Simulation summary

When GeSi2C2Sn (P3m1, No. 156) is calculated with LAK, the density of states N(E) averaged over approximately E_F ± 0.4 eV is 0.096 states/eV per atom.